| Formula | Symmetry | Method | Result |
|---|---|---|---|
| Ni₆Ga₈Al | R-3 | GGA-PBEsol | elastic constant C33 313.8 GPa; elastic constant C44 69.90 GPa; Voigt-Reuss-Hill Poisson ratio ν_VRH 0.272; longitudinal wave velocity of the polycrystalline aggregate 5.657 km s⁻¹; vt (polycrystal) 3.166 km s⁻¹; Debye temperature from elastic wave velocities 440.8 K |
| BeNaAgSiSe₄ | I-4 | GGA-PBEsol | elastic constant C33 44.86 GPa; elastic constant C44 18.32 GPa; maximum phonon frequency at Γ (simulation cell) 502.8 cm^-1; Voigt-Reuss-Hill Poisson ratio ν_VRH 0.387; longitudinal wave velocity of the polycrystalline aggregate 3.799 km s⁻¹; vt (polycrystal) 1.629 km s⁻¹ |
| Mo₂SSe₂Te | P-6m2 | rVV10 | elastic constant C33 54.77 GPa; elastic constant C44 13.92 GPa; Voigt-Reuss-Hill Poisson ratio ν_VRH 0.240 |
| Ta₅Te₄ | I4/m | GGA-PBEsol | elastic constant C33 116.4 GPa; elastic constant C44 67.82 GPa; maximum phonon frequency at Γ (simulation cell) 207.9 cm^-1; Voigt-Reuss-Hill Poisson ratio ν_VRH 0.320; longitudinal wave velocity of the polycrystalline aggregate 3.558 km s⁻¹; vt (polycrystal) 1.832 km s⁻¹ |
| Mg₃La₃Ir₂Au | P-62m | GGA-PBEsol | elastic constant C33 109.8 GPa; elastic constant C44 39.88 GPa; Voigt-Reuss-Hill Poisson ratio ν_VRH 0.339; longitudinal wave velocity of the polycrystalline aggregate 3.683 km s⁻¹; vt (polycrystal) 1.817 km s⁻¹; Debye temperature from elastic wave velocities 215.2 K |
| ScZr₈ | P6/mmm | GGA-PBEsol | elastic constant C33 208.5 GPa; elastic constant C44 38.62 GPa; Voigt-Reuss-Hill Poisson ratio ν_VRH 0.272; longitudinal wave velocity of the polycrystalline aggregate 5.083 km s⁻¹; vt (polycrystal) 2.843 km s⁻¹; Debye temperature from elastic wave velocities 335.4 K |
| TaPt₁₄Cu | P4/mmm | GGA-PBEsol | elastic constant C33 381.3 GPa; elastic constant C44 96.66 GPa; Voigt-Reuss-Hill Poisson ratio ν_VRH 0.355 |
| La₂SnI₂ | P-3m1 | rVV10 | elastic constant C33 30.62 GPa; elastic constant C44 9.79 GPa; Voigt-Reuss-Hill Poisson ratio ν_VRH 0.294 |
| V₅CoPt₄ | P4/mmm | GGA-PBEsol | elastic constant C33 446.1 GPa; elastic constant C44 164.9 GPa; Voigt-Reuss-Hill Poisson ratio ν_VRH 0.273; longitudinal wave velocity of the polycrystalline aggregate 5.781 km s⁻¹; vt (polycrystal) 3.230 km s⁻¹; Debye temperature from elastic wave velocities 451.9 K |
| CaSc₂In₃ | P4/mmm | GGA-PBEsol | elastic constant C33 67.60 GPa; elastic constant C44 52.72 GPa; Voigt-Reuss-Hill Poisson ratio ν_VRH 0.324 |
| MgPd₄Zn₃ | P4/mmm | GGA-PBEsol | elastic constant C33 173.9 GPa; elastic constant C44 88.91 GPa; Voigt-Reuss-Hill Poisson ratio ν_VRH 0.319 |
| BaMnP2S8 | P-3 | GGA-PBEsol | elastic constant C33 50.73 GPa; elastic constant C44 27.51 GPa; largest atomic spin magnetic moment 2.492 μB; Voigt-Reuss-Hill Poisson ratio ν_VRH 0.185; longitudinal wave velocity of the polycrystalline aggregate 4.644 km s⁻¹; vt (polycrystal) 2.886 km s⁻¹ |